First-principles data

Q: What does PBEsol ΔSCF on r2SCAN+rVV10 geometries give for an O atom (bonded to C, and to Hf of the surface) of intact adsorbed acetic acid on F-terminated amorphous HfO2 (6.7 F nm⁻²) (areal coverage of 0.84 per square nanometer) (remark: not checked against measurements; one small patch, and a learned potential made the glass; the surface is metastable, as it has a lower form; at best metastable, as a reacted form is lower; a bond of the surface opens)?
A: The core-level O 1s binding-energy shift (relative to O bonded to C in gaseous AcOH) is 0.51 eV.

Task: estimate the PBEsol ΔSCF on r2SCAN+rVV10 geometries result for an O atom (bonded to O and Si of the surface) of adsorbed atomic O on α-cristobalite SiO2(101) slab with Si-H coverage of 4.9/nm² (areal coverage of 0.61 per square nanometer) (remark: not checked against measurements; at best metastable, as a reacted form is lower; a bond of the surface opens; less sure, as electrons probably drifted into a level that the hole pulls down).
Answer: core-level O 1s binding-energy shift (relative to O bonded to 2 H in gaseous H2O) -1.15 eV